Compound	Space group	System	Theory	Remark	Result	experiment
ordered Mg0.5Zn0.5BeTe2	Pc, #7	-	r2SCAN+rVV10	-	density 4.88 g/cc; E_compound − E_competing phases 31 meV per atom; energy of cohesion 3.25 eV/atom	-
AlZr2O4(AsO4)	I-4, #82	-	DFT-r2SCAN	-	average surface energy γ_avg of the Wulff particle 1.32 J/m2; fractional area of the dominant set of symmetry-equivalent faces on the Wulff polyhedron 68 %; particle flatness (Wulff model) 1; degree of elongation of the equilibrium particle shape 1.1; sphericity of the Wulff shape 0.93; formation energy E_f of 5 nm NPs -2.824 eV/atom	-
gallium sulfide Ga2S3	C2221, #20	-	DFT-r2SCAN	-	density 3.63 g/cc; E_compound − E_competing phases 18 meV per atom; energy of cohesion 3.68 eV/atom	Ga2S3 (Cc): cohesive energy 3.92 eV per atom (heats of formation); Ga2S3 (β): density 3.63 g/cm³ (300 K)
As7Cl3	P-3	-	r2SCAN+rVV10	-	Young's modulus 31 GPa	-
aluminum tin oxide Al2SnO4	Ama2, #40	-	r2SCANh	-	theoretical band gap 4.7 eV	-
CuMgBeAlS4	Pc, #7	-	DFT-HSE06	-	theoretical band gap 4.1 eV	-
bismuth magnesium sulfide Bi2MgS4	Fd-3m, #227	-	DFT-HSE06	-	theoretical minimum direct band gap 2.86 eV; density 5.20 g/cc; E_compound − E_competing phases 59 meV per atom	-
InAlI3	P21/c	-	DFT-r2SCAN	-	formation enthalpy -0.6 eV/atom	-
Zn2GeO4	R-3, #148	H_i	derived from HSE06, and from a hydrogen-like model (on r2SCAN's band mass), and from the study of a defect (r2SCAN, against HSE06's band edges)	-	H⁺ formation energy at the hydrogen donor level 1.77 eV	-
Zr5O4N4	F-43m	-	DFT-r2SCAN	-	atomic volume 15 Å3/atom	-
HfW3Cl10	C2/m	-	r2SCAN+rVV10	-	magnetic moment per atom 0.0 μB per atom	-
PtSnGe	R-3m	-	DFT-r2SCAN	-	atomic volume 21 Å3/atom	-
NbMo7 intermetallic	P4/mmm, #123	-	DFT-r2SCAN	-	magnetic moment per atom 0.0 μB per atom	-
FeNi2Ir2 intermetallic	R-3m, #166	-	DFT-r2SCAN	-	modulus of rigidity (G) 103 GPa; Young's modulus 274 GPa	-
scandium niobium carbide ScNb5C6	C2/m, #12	(131) facet	DFT-r2SCAN	-	work function 3.5 eV	-
thallium indium zirconium oxide Tl3InZr2O10	P21/m, #11	-	DFT-r2SCAN	-	density 8.14 g/cc; E_compound − E_competing phases 80 meV per atom; energy of cohesion 5.01 eV/atom	-
Ti3Re2AgCd intermetallic	Cmmm, #65	-	revTPSS	-	formation enthalpy -0.3 eV/atom	-
Ba4MnRh4Cu intermetallic	P2/m, #10	-	r2SCAN+rVV10	-	formation enthalpy -0.2 eV/atom	-
IrPd21Ge8Te6(001)	Cm, #8	-	PET-MAD, on structures that it relaxed and DFT didn't	on the first side of (001), nearest to Ir	dissociative adsorption barrier of gas-phase H2 (MLIP, on MLIP-relaxed structures) 0.33 eV; transition-state energy for H2 dissociation (MLIP energies and geometries) 0.33 eV	-
thallium silver iodide Tl3AgI4	Pmmn, #59	(122) facet	r2SCAN+rVV10	-	surface energy 0.3 J/m2	-
BaAg2SiSe4	I222	-	r2SCAN+rVV10	-	modulus of rigidity (G) 17 GPa; Young's modulus 45 GPa	-
silver gold oxide AgAuO2	P21/c, #14	-	DFT-r2SCAN	-	formation enthalpy -0.2 eV/atom	-
La2(CO3)3	R-3c, #167	-	DFT-HSE06	-	theoretical band gap 6.2 eV	-
ordered SrSn0.5Ge1.5P3O12	P-1, #2	-	r2SCANh	-	formation enthalpy -2.4 eV/atom	-